Calculated properties

La4FeSb2Se10 (space group Pbcm) | r²SCAN+rVV10 | calculated band gap Eg 0.34 eV
Sr₃In₂Cl₈ (space group C2/m) | HSE06 hybrid DFT | calculated band gap Eg 4.39 eV
Cu₂Fe₃P₆TeO₂₄ (space group P1) | r²SCAN+U | calculated band gap Eg 0.00 eV
Ba2Mg12Ge7 (space group P-3) | HSE06 hybrid DFT | calculated band gap Eg 0.40 eV
AlPNCl5 (space group P-1) | r²SCAN+rVV10 | calculated band gap Eg 4.49 eV
C₅H₄N₄O (space group C2/c) | HSE06 hybrid DFT | calculated band gap Eg 3.91 eV
Cs₂KNpCl₆ (space group R3̄m) | r²SCAN+U | calculated band gap Eg 2.80 eV
RbCuScBr6 (space group P1) | HSE06 hybrid DFT | calculated band gap Eg 2.02 eV
Hf₁₀Ga₆N (space group P3̄1m) | r2SCAN meta-GGA | calculated band gap Eg 0.00 eV
Tl₂Ge₂Se₅ (space group C2/c) | r²SCAN+rVV10 | calculated band gap Eg 1.69 eV; vs experimental value: Tl2Ge2Se5 (monoclinic): band gap 2.0 eV
Mn(H2SO4)2(HSO4)2 (space group P21/c) | r²SCAN+U+rVV10 | calculated band gap Eg 5.24 eV
Sr₃Sc₂Bi₄ (space group C2/m) | HSE06 hybrid DFT | calculated band gap Eg 0.86 eV